Calculations on ThTiO<sub>4</sub> (space group #88) with PBEsol yield a calculated band-gap energy of 3.72 eV.

With the study of a defect (r2SCAN+rVV10, against HSE06's band edges, with one trapped carrier's self-interaction removed), we obtain for a Li-on-Mg substitution in Mg<sub>2</sub>PdO<sub>4</sub> (space group #91) a ΔH<sub>f</sub> of the defect at E<sub>F</sub> = E<sub>VBM</sub> + E<sub>g</sub>/2 in its most favorable growth limit of 0.80 eV.